Computed values

* wurtzite GaN doped with 33.3% La on the cation sites, zero stress, one Ga32La16N48 special quasirandom structure (SQS): DFT-LDA (remark: not checked against measurements) static dielectric constant perpendicular to c at fixed strain 18.70, static k value along c at fixed strain 20.68